Simulation summary

| formula | space group | functional | result |
|---|---|---|---|
| MnAt2 | P-3m1 | r2SCAN+rVV10 | electron density of states mass 5.3 m_e; effective density of conduction states at 300 K 3.1e+20 per cm³; distance to the next conduction band of its spin 0.00 eV; hole mass 1.0 m_e; hole density of states mass 2.3 m_e; effective density of valence states at 300 K 8.9e+19 per cm³ |
| plutonium niobium oxide (PuNbO4) | C2/c | DFT (r2SCAN) | electron density of states mass 6.8 m_e; effective density of conduction states at 300 K 4.5e+20 per cm³; distance to the next conduction band of its spin 0.02 eV; hole mass 36 m_e; hole density of states mass 18 m_e; effective density of valence states at 300 K 1.9e+21 per cm³ |
| Rb3NbTe3Se | R3m | r2SCAN+rVV10 | electron density of states mass 1.8 m_e; effective density of conduction states at 300 K 6.2e+19 per cm³; distance to the next conduction band 0.00 eV; hole mass 0.94 m_e; hole density of states mass 0.99 m_e; effective density of valence states at 300 K 2.5e+19 per cm³ |
| potassium zinc oxide (K2Zn2O3) | P21/c | DFT (r2SCAN) | electron density of states mass 0.29 m_e; effective density of conduction states at 300 K 3.9e+18 per cm³; distance to the next conduction band 3.80 eV; hole mass 1.3 m_e; hole density of states mass 1.8 m_e; effective density of valence states at 300 K 5.9e+19 per cm³ |
| PMCA CZTS | - | DFT (r2SCAN) | electron density of states mass 0.31 m_e; effective density of conduction states at 300 K 4.3e+18 per cm³; distance to the next conduction band 1.79 eV; hole mass 0.76 m_e; hole density of states mass 1.6 m_e; effective density of valence states at 300 K 4.9e+19 per cm³ |
| Ag2ZnBr2Cl2 | Pmn21 | r2SCAN+rVV10 | electron density of states mass 0.33 m_e; effective density of conduction states at 300 K 4.9e+18 per cm³; distance to the next conduction band 1.52 eV; hole mass 3.7 m_e; hole density of states mass 4.2 m_e; effective density of valence states at 300 K 2.2e+20 per cm³ |
| hafnium tin oxide (Hf3SnO8) | P2 | DFT (r2SCAN) | electron density of states mass 1.2 m_e; effective density of conduction states at 300 K 3.2e+19 per cm³; distance to the next conduction band 1.07 eV; hole mass 3.7 m_e; hole density of states mass 5.8 m_e; effective density of valence states at 300 K 3.5e+20 per cm³ |
| scandium chromium iodide (ScCrI6) | P-31m | r2SCAN+U+rVV10 | electron density of states mass 14 m_e; effective density of conduction states at 300 K 1.3e+21 per cm³; distance to the next conduction band of its spin 0.00 eV; hole mass 1.3 m_e; hole density of states mass 2.0 m_e; effective density of valence states at 300 K 6.8e+19 per cm³ |
| quadruple perovskite GdCu3Fe4O12 | - | r2SCAN+U | electron density of states mass 28 m_e; effective density of conduction states at 300 K 3.8e+21 per cm³; distance to the next conduction band of its spin 0.00 eV; hole mass 2.4 m_e; hole density of states mass 5.3 m_e; effective density of valence states at 300 K 3.1e+20 per cm³ |
| strontium molybdenum oxide (Sr3MoO6) | C2/m | DFT (r2SCAN) | electron density of states mass 1.3 m_e; effective density of conduction states at 300 K 3.9e+19 per cm³; distance to the next conduction band 0.55 eV; hole mass 2.9 m_e; hole density of states mass 2.9 m_e; effective density of valence states at 300 K 1.2e+20 per cm³ |
| KTl2AsCl6 | R-3 | r2SCAN+rVV10 | electron density of states mass 2.8 m_e; effective density of conduction states at 300 K 1.2e+20 per cm³; distance to the next conduction band 0.10 eV; hole mass 3.5 m_e; hole density of states mass 3.2 m_e; effective density of valence states at 300 K 1.5e+20 per cm³ |
| rubidium cadmium chloride (RbCd2Cl5) | Cmcm | r2SCAN+rVV10 | electron density of states mass 0.46 m_e; effective density of conduction states at 300 K 7.9e+18 per cm³; distance to the next conduction band 0.55 eV; hole mass 1.4 m_e; hole density of states mass 4.1 m_e; effective density of valence states at 300 K 2.1e+20 per cm³ |